Relaxed structures from a DFT study of the aqueous cleavage of the Si-N bond of Si(CH3)(OH)2-NHSiH3 (a cluster model of SiCN) by HF with HCl; 3 further explicit waters, its parts already together

They can include metastable forms and fragments. Learned potentials proposed many of the starting structures.

The reactants' complex (1 C, 1 Cl, 1 F, 17 H, 1 N, 5 O and 2 Si atoms, singlet), relaxed in B3LYP-D4 in a continuum of water:
28
pbc="F F F"
C 1.61 -2.498 -1.255
Si 0.306 -1.299 -0.79
O -0.976 -2.042 -0.121
O -0.037 -0.294 -2.015
N 0.975 -0.22 0.559
Si 2.03 -0.934 1.867
F 1.725 2.299 -0.554
Cl -3.506 -0.367 0.416
O -0.547 2.919 -0.103
O -2.11 1.39 -1.748
O -1.173 1.108 1.839
H 2.533 -1.975 -1.55
H 1.844 -3.182 -0.424
H 1.268 -3.105 -2.109
H -1.814 -1.543 0.066
H -0.801 0.341 -1.974
H 1.466 0.588 0.122
H 3.328 -1.242 1.241
H 1.334 -2.144 2.342
H 2.14 0.098 2.915
H -1.124 2.508 -0.794
H -1.233 1.174 2.804
H -0.779 2.409 0.712
H 0.741 2.591 -0.379
H -2.652 1.63 -2.516
H -2.704 0.893 -1.132
H -2.002 0.664 1.535
H 0.159 0.234 1.046

The products' complex (1 C, 1 Cl, 1 F, 17 H, 1 N, 5 O and 2 Si atoms, singlet), relaxed in B3LYP-D4 in a continuum of water:
28
pbc="F F F"
C -0.926 1.164 -2.929
Si -0.103 -0.356 -2.323
O -1.117 -1.242 -1.401
O 1.291 0.025 -1.55
N 0.376 0.57 1.827
Si 0.515 0.936 3.598
F 0.319 -1.284 -3.592
Cl 2.327 -1.736 0.755
O -0.195 -3.357 -0.112
O -2.198 0.018 0.835
O 1.333 2.423 -0.106
H -0.237 1.758 -3.549
H -1.813 0.914 -3.532
H -1.248 1.784 -2.077
H -1.92 -0.454 0.017
H 1.674 -0.582 -0.864
H 0.691 1.361 1.213
H 1.94 1.221 3.853
H -0.346 2.107 3.849
H 0.047 -0.269 4.307
H -0.607 0.344 1.527
H -0.797 -2.085 -0.959
H 0.659 -2.979 0.211
H 0.058 -4.095 -0.688
H -2.707 -0.633 1.342
H 0.97 -0.245 1.544
H 0.648 3.016 -0.453
H 1.365 1.675 -0.742

An intermediate (1 C, 1 Cl, 1 F, 17 H, 1 N, 5 O and 2 Si atoms, singlet), relaxed in B3LYP-D4 in a continuum of water:
28
pbc="F F F"
C 2.839 0.644 0.992
Si 1.088 0.007 0.905
O -0.226 1.028 1.197
O 0.784 -1.504 0.257
N 0.958 0.82 -1.044
Si 0.538 2.555 -1.192
F 1.035 -0.627 2.484
Cl -0.432 -1.719 -2.659
O -2.714 0.648 0.157
O -1.323 -2.858 1.288
O -2.612 -1.76 -0.618
H 3.446 0.207 0.182
H 3.315 0.398 1.951
H 2.868 1.738 0.865
H -0.47 1.074 2.134
H 0.55 -1.597 -0.692
H 0.296 0.254 -1.603
H 1.021 3.037 -2.509
H 1.211 3.312 -0.119
H -0.93 2.684 -1.125
H -2.851 1.27 -0.575
H -1.22 -3.819 1.211
H -2.165 -2.264 0.168
H -1.802 0.836 0.496
H -0.45 -2.467 1.025
H 1.865 0.638 -1.487
H -1.929 -1.772 -1.366
H -2.69 -0.763 -0.322
